## Ge4SOSeTe (space group Pm)
SevenNet-l3i5 (machine-learned potential) results
remark: doubtful: it includes the strain energy of another functional's geometry
mixing energy relative to Ge4S2SeTe and Ge4O2SeTe in the Pm structure: 30.42 meV atom⁻¹